We ran r2SCAN on an O atom (bonded to 2 In and 2 Ga at 1.91 to 2.22 Å) in amorphous InGaZnO4 cooled from the melt at 3 K/ps (quenched, defect-free, sample ID 3) (remark: such values missed their lab check; a learned potential made the glass; the sign means little, as η is near 1) and found that its ¹⁷O NMR quadrupolar coupling parameter C_Q is -3.01 MHz and its η (EFG) is 0.93.